Calculated properties

compound  case  functional  mixing enthalpy ΔH_mix with respect to Hf2ZrSe6 and Hf2ZrS6 in the same 2D structure [meV per atom]
Hf2S2Se4Zr  2D sheet  PET-OMAD-S (machine-learned potential)  -1.815